First-principles data

At the ωB97M-V//ωB97X-D3(BJ) level, the capture of a free electron by vapor-phase TaF5(CO) with dissociation to TaF5⁻ + CO (remark: not checked against measurements) shows a 0 K thermochemical limit for the reaction of -0.81 eV.
At the transition-state theory on optB88-vdW//r²SCAN+rVV10 level, the reaction [C2H3O2]* + MoOF4 → F* + [C2H3O2]MoOF3 at a full inhibitor layer of acetic acid (bound by AcOH + OH* → C2H3O2* + H2O; 3.4 per nm²) on amorphous SiO2 with 4.1 OH per nm² (1.45 nm² cell, gas at 10 Pa) (remark: not checked against measurements; from a constrained structure, not a true saddle; one patch of a glass that a learned potential made; the slab has a lower form; with estimated vibrations) shows a common logarithm of the net per-site reaction rate in s⁻¹ at 250 °C, competition from other reactions ignored of 3.4, a common logarithm of the net per-site reaction rate in s⁻¹ at 400 °C, competition from other reactions ignored of 2.5 and a common logarithm of the net per-site reaction rate in s⁻¹ at 550 °C, competition from other reactions ignored of 1.9.
At the B2GP-PLYP-D3(BJ)//ωB97X-D3(BJ) level, the AsO(OH) + O⁻ channel of DEA to gaseous AsO2(OH) (remark: not checked against measurements) shows a 0 K thermochemical limit for the reaction of 1.43 eV.
At the DFT (r2SCAN) level, the bcc Mo(110) / about 10 Å of melt-quenched Ta / bcc Mo(110) junction (energetically most favorable of 2 small supercell samples, bottom-to-top layer order, in-plane alignment with close-packed rows parallel) (remark: a learned potential made the glass; the film has at least partly crystallized) shows a Q_Bader/A of the lower Mo of -2.1 e/nm², an areal Bader charge density of the Ta of 4.2 e/nm² and a Bader charge per area on the upper Mo (positive = electron loss) of -2.1 e/nm².
According to r²SCAN+rVV10, AlN in the NaCl (B1) structure containing 16.7% calcium and 16.7% zirconium on the metal sites (σ = 0, single SQS configuration, Al32Ca8Zr8N48) has an effective coordination number of N of 4.7 and a mean bond length at N sites of 2.072 angstrom.
At the CCSD(T)//ωB97X-D3(BJ) level, the loss of NH3 from TiF2(NH3) to give TiF2 in the gas phase (remark: not checked against measurements) shows a BDE at 0 K of 1.25 eV.
At the DFT-PBEsol level, polar orthorhombic (Pca21) ZrO2 with Y on 12.5% of the cation sites and Nb on 12.5% of the cation sites (stress-free, one quasi-random Zr24Y4Nb4O64 cell, single domain, axis 1 the long one and 3 along the polarization as counted from fluorite) (remark: not checked against measurements) shows a piezoelectric modulus e33 of -1.84 C m⁻², a piezoelectric modulus e31 of -2.08 C m⁻², a piezoelectric modulus e32 of -1.99 C m⁻², a piezoelectric modulus e15 of -0.32 C m⁻² and a piezoelectric modulus e24 of 0.87 C m⁻².
According to ωB97M-V//ωB97X-D3(BJ), gaseous Rh(O2CH)⁻ (quartet, anion of: (formato)rhodium) (remark: the doublet is spin-contaminated, so the true gap may differ much; a ground state's spin is unsure) has a relative electronic energy of the doublet state (quartet = 0) of -0.01 eV.
At the r²SCAN ΔSCF on HSE06 geometries level, a Hf atom (bonded to 8 O at 2.11 to 2.49 Å; 4.4 Å into the amorphous HfO2 from the interface) in a stack of amorphous La2O3 on amorphous HfO2 (remark: atoms' shifts narrowly missed their lab check; one small model of the interface; the frozen core made Hf's shifts 21% too large in test molecules) shows a Hf 4f binding energy shift relative to the average inside the amorphous HfO2 of 0.28 eV.
According to HSE06-D3(BJ)//r²SCAN+rVV10, the reaction Al* + 3 F* + H(Me2amd)(g) → Al vacancy + AlF2(Me2amd)(g) + HF(g) (Me2amd = N,N'-dimethylacetamidinate) at a top Al atom (originally bonded to 3 F and 3 O) on fluorinated (0001)-oriented alpha-phase Al2O3, fluorine areal density 10.2×10¹⁴ cm⁻² (1.37 nm² cell of a rebuilt version of the surface) (remark: r2SCAN+rVV10 missed its lab check on which materials etch; the starting site has a lower form; the surface has many rebuilt forms, and lower ones may exist) has a net reaction energy per atom removed of 4.06 eV.
At the ωB97X-D3(BJ) level, the gas-phase reaction Si(CH3)3(N(CH3)2) + Si(NH2)4 → Si(CH3)3(NH2) + Si(NH2)3(N(CH3)2) (second reactant: a molecular model of an amino group; surface modeled: silicon nitride) shows a d(Si-N) for the reacting bond of reactant 1 of 1.74 angstrom, a MBO of the reacting Si–N bond in reactant 1 of 1.07, a Si Hirshfeld charge (first reactant) of 0.41 e, a length of the reacting Si–N bond in the second reactant of 1.72 angstrom, a Si–N Mayer bond order in the second reactant (reacting bond) of 1.18 and a Hirshfeld charge on Si in the second reactant of 0.46 e.
At the RPBE level, the Σ9 (111)/(-1-15)[1-10] asymmetric tilt grain boundary in rock-salt ZrN (remark: not checked against measurements) shows an interfacial energy of the grain boundary of 1.918 J/m^2.
At the rev-vdW-DF2 level, tungsten dioxydifluoride in Cmcm, #63 (remark: has imaginary modes) shows a maximum phonon frequency without LO-TO splitting of 1101 cm-1, a phonon zero-point energy of 0.068 eV atom⁻¹ and a phonon entropy at 298 K per mole of formula units of 112.1 J/(mol K).
At the DFT-PBEsol level, Ti2Pd3 in Cmcm (r2SCAN structure, axes c < b < a) shows a Sharvin conductance per unit area through the (001) plane of 0.499 ×10¹⁵ S/m², a Sharvin conductance per unit area through the (100) plane of 0.392 ×10¹⁵ S/m², a Sharvin conductance per unit area through the (010) plane of 0.460 ×10¹⁵ S/m², a Sharvin conductance per unit area through the (110) plane of 0.457 ×10¹⁵ S/m², a Sharvin conductance per unit area through the (101) plane of 0.496 ×10¹⁵ S/m² and a Sharvin conductance per unit area through the (011) plane of 0.491 ×10¹⁵ S/m².
According to RPBE//rev-vdW-DF2, the H2O(a) + O(a) → 2 OH(a) step at the molybdenum (321) surface (remark: not checked against measurements) has an energy of reaction with all species adsorbed separately of -1.00 eV.
According to hybrid DFT (HSE06), an In atom (bonded to 6 O at 2.16 to 2.29 Å; 1.8 Å into the amorphous In3GaZn2O8 from the interface) in a stack of amorphous In3GaZn2O8 with an amorphous HfO2 overlayer (remark: one small model of the interface) has a q_IAO(In) in the ground state of 1.17 e.